{"formula": "amorphous InGaZnO4 (cooled at 3 K/ps)", "case": "O atom (bonded to 2 In, 1 Ga and 1 Zn at 1.93 to 2.22 Å), defect-free, quenched sample 2", "xc": "LAK on r2SCAN geometries", "remark": "such values missed their lab check; a learned potential made the glass", "quadrupole coupling C_Q of ¹⁷O [MHz]": 2.10}